{"compound": "underdense amorphous InGaZnO4 of density 5.53 g/cm³", "system": "O atom (bonded to 1 In, 2 Ga and 1 Zn at 1.88 to 2.23 Å), non-defective cell, melt-quench realization 2", "method": "LAK on r2SCAN geometries", "remark": "such values missed their lab check; a learned potential made the glass", "electric quadrupole coupling constant C_Q of the O-17 nucleus [MHz]": 2.81}